Within HSE06 ΔSCF on r2SCAN+rVV10 geometries, an N atom (bonded to 2 C and Si, and to Hf of the surface) of intact adsorbed SiH3(NMe2) on hydroxylated (-111) face of monoclinic-phase HfO2 bearing 2.3 terminal and 2.3 bridging OH groups per square nanometer (coverage 0.76 per nm²) (remark: not checked against measurements) is found to have a core-level N 1s binding-energy shift (relative to N bonded to 2 C and Si in gaseous SiH3(NMe2)) of -1.00 eV.
An N atom (in C6H18N3Ti; bonded to 2 C and Ti, and to Zr of the surface; one of 2 alike) of the adsorbed product of the step O-H* + Ti(NMe2)4 → O-Ti(NMe2)3* + HNMe2 on monoclinic ZrO2(-111) hydroxylated to 4.5 bridged OH groups/nm² (coverage 0.75 per nm²) was studied in PBEsol ΔSCF on r2SCAN+rVV10 geometries (remark: not checked against measurements; the product may have lower forms), where its core-level N 1s binding-energy shift (relative to N bonded to 2 C and Ti in gaseous Ti(NMe2)4) equals -0.27 eV.
An N atom (in C2H6N; bonded to 2 C, and to Al of the surface) of reacted Sn(NMe2)4 (split into C4H12N2Sn (on Al and N), C2H6N (on Al and N) and C2H6N (on Al)) on clean (10-10)-oriented AlN surface (coverage 0.59 per nm²) was studied in r2SCAN ΔSCF on r2SCAN+rVV10 geometries (remark: not checked against measurements; other products may be lower), where its core-level N 1s binding-energy shift (relative to N bonded to 2 C and Sn in gaseous Sn(NMe2)4) equals -0.73 eV, its initial-state part of the N 1s shift (relative to N bonded to 2 C and Sn in gaseous Sn(NMe2)4) equals 0.24 eV and its final-state (screening) part of the N 1s shift (relative to N bonded to 2 C and Sn in gaseous Sn(NMe2)4) equals -0.97 eV.
Interstitial F neighboring a Zn dopant on a Ga site in wurtzite GaN (charge 0, atom: N with 1 F at 1.53 Å and 3 Ga at 1.94 to 2.00 Å, 1.5 Å from the defect) was studied in r2SCAN ΔSCF (remark: such values missed their lab check; less sure, as charge may have moved towards the hole), where its core-level N 1s binding-energy shift (relative to the perfect crystal) equals 1.84 eV and its final-state (screening) part of the N 1s shift (relative to the perfect crystal) equals -0.16 eV.
Within all-electron r2SCAN ΔSCF on r2SCAN+rVV10 geometries, an N atom (bonded to 2 H and C; N-C 1.47 Å) of gaseous ethylenediamine (isolated molecule) is found to have a core-level N 1s binding-energy shift (relative to N bonded to 3 H in gaseous NH3) of -0.55 eV.
An N atom (in C7H11NZr; bonded to 2 C and Zr; accepting an H bond from O) of the adsorbed product of the step O-Zr(C5H5)(NMe2)2* + H → O-Zr(C5H5)(NMe2)* + HNMe2 (earlier: ZrCp(NMe2)3 binds at O-H and loses NMe2 as HNMe2) on α-cristobalite SiO2(101) with 4.9 single silanols per nm² (coverage 0.61 per nm²) was studied in r2SCAN ΔSCF on r2SCAN+rVV10 geometries (remark: not checked against measurements; the product may have lower forms), where its core-level N 1s binding-energy shift (relative to N bonded to 2 C and Zr in gaseous ZrCp(NMe2)3, a mean over 3 such atoms) equals 0.12 eV, its initial-state part of the N 1s shift (relative to N bonded to 2 C and Zr in gaseous ZrCp(NMe2)3, a mean over 3 such atoms) equals 0.59 eV and its final-state (screening) part of the N 1s shift (relative to N bonded to 2 C and Zr in gaseous ZrCp(NMe2)3, a mean over 3 such atoms) equals -0.47 eV.
An N atom (bonded to 3 Si at 1.74 to 1.79 Å; 3.6 Å from the defect's centre; 3.6 Å into the amorphous Si3N4 from the interface at the metal face (0001) of Al0.25Ga0.75N) at an N vacancy (charge +1; 5.3 Å into the amorphous Si3N4 from the interface at the N face (000-1) of Al0.25Ga0.75N) in a stack of slab of Al0.25Ga0.75N with Si3N4-covered polar faces was studied in r2SCAN ΔSCF on HSE06 geometries (remark: atoms' shifts narrowly missed their lab check; one small model of the interface; includes a wider rearrangement of the stack), where its core-level N 1s binding-energy shift (relative to the same atom without the defect) equals 0.11 eV.
An N atom (bonded to 2 Si at 1.72 to 1.77 Å and 1 Sb at 2.18 Å; bonded to the added Sb; 5.1 Å into the amorphous Si3N4 from the other interface) at a Si dangling bond (backed by three N) with Sb in place of the Si (charge 0; 6.6 Å into the amorphous Si3N4 from the interface) in a stack of SiO2-on-Si3N4 structure was studied in PBEsol ΔSCF on HSE06 geometries (remark: atoms' shifts narrowly missed their lab check; one small model of the interface), where its core-level N 1s binding-energy shift (relative to the mean line inside the amorphous Si3N4 without the defect) equals -0.31 eV, its initial-state part of the N 1s shift (relative to the mean line inside the amorphous Si3N4 without the defect) equals 0.15 eV and its final-state (screening) part of the N 1s shift (relative to the mean line inside the amorphous Si3N4 without the defect) equals -0.46 eV.